{"compound": "gas-phase dissociative ionization e⁻ + RhCp(C2H4) → Rh(C2H4)⁺ + Cp + 2 e⁻", "method": "B2GP-PLYP-D3(BJ)//ωB97X-D3(BJ)", "remark": "not checked against measurements", "thermodynamic threshold (T = 0 K) [eV]": 10.69}
{"compound": "gas-phase dissociative ionization e⁻ + SnCl2(OtBu) → SnCl2⁺ + OtBu + 2 e⁻", "method": "PBE0-D3(BJ)//ωB97X-D3(BJ)", "remark": "not checked against measurements", "thermodynamic threshold (T = 0 K) [eV]": 11.22}
{"compound": "dissociative electron capture by gaseous ReOF2 to give ReOF + F⁻", "method": "B2GP-PLYP-D3(BJ)//ωB97X-D3(BJ)", "remark": "not checked against measurements", "thermodynamic threshold (T = 0 K) [eV]": 2.14}
{"compound": "polar dissociation of an isolated BFI molecule to BI⁺ and F⁻ by electron impact", "method": "r²SCAN-D4//ωB97X-D3(BJ)", "remark": "not checked against measurements", "thermodynamic threshold (T = 0 K) [eV]": 11.60}